Simulation summary

## a-Ga-Zn-O (cation ratio Ga:Zn = 1:5), Zn atom (bonded to 4 O; 3.56 Å from the defect) at interstitial H (charge +1; as a hydroxyl; nearest metals Zn at 2.3 Å, Zn at 2.4 Å, Zn at 2.4 Å, Ga at 2.6 Å and Zn at 3.1 Å)
DFT-r2SCAN results
remark: not checked against measurements; a learned potential made the glass; includes a lasting rearrangement of the glass; without the cell's charged background, about 0.2 eV higher per unit of positive charge; with the core hole its sign may differ
initial-state ΔBE(Zn 1s) vs. the Zn mean in the defect-free film: -0.04 eV
Zn 1s BE shift (initial state only, same atom, defective minus pristine): 0.32 eV

## amorphous In-Ga-Zn oxide (In:Ga:Zn = 2:1:3), Zn atom (bonded to 4 O; 3.28 Å from the defect) at interstitial H (charge -1; as H on metal; nearest metals Zn at 1.6 Å, Zn at 1.7 Å, Ga at 2.5 Å, Zn at 2.5 Å and Ga at 3.0 Å)
DFT-r2SCAN results
remark: not checked against measurements; a learned potential made the glass; usually not the lowest form at this charge; without the cell's charged background, about 0.2 eV higher per unit of positive charge; with the core hole its sign may differ
initial-state ΔBE(Zn 1s) vs. the Zn mean in the defect-free film: 0.66 eV
Zn 1s BE shift (initial state only, same atom, defective minus pristine): 0.16 eV

## a-Ga-Zn-O (cation ratio Ga:Zn = 1:2), Zn atom (bonded to 4 O; 3.36 Å from the defect) at an O vacancy (charge 0; the missing O was bonded to 1 Ga and 2 Zn; nearest metals Zn at 1.3 Å, Ga at 1.6 Å, Zn at 1.7 Å, Zn at 3.4 Å and Ga at 3.5 Å)
DFT-r2SCAN results
remark: not checked against measurements; a learned potential made the glass; with the core hole its sign may differ
initial-state ΔBE(Zn 1s) vs. the Zn mean in the defect-free film: -0.55 eV
Zn 1s BE shift (initial state only, same atom, defective minus pristine): -0.14 eV